formula; symmetry; system; theory; result
SrCa₅V₄O₁₄; Amm2, No. 38; -; HSE; density of electronic states g(E) within roughly 0.4 eV on either side of the Fermi level 0.221 states/eV per atom
PtNiCuAl; Pmmm; Mn substituting for Ni, 1 in 8; r²SCAN; "density of electronic states g(E) within roughly 0.4 eV on either side of the Fermi level 0.317 states/eV per atom; spin polarisation of the electronic states near the Fermi level -13.88 %; M_tot per cell 4.201 μB; maximum atom-resolved spin moment 3.898 μB"
Be₈HfZr₃; Fmmm, No. 69; -; optB86b-vdW; density of electronic states g(E) within roughly 0.4 eV on either side of the Fermi level 0.680 states/eV per atom
Sc₃SnO; Pm3̄m, No. 221; neutral O vacancy, supercell size: 35 atoms; HSEsol; density of electronic states g(E) within roughly 0.4 eV on either side of the Fermi level 0.721 states/eV per atom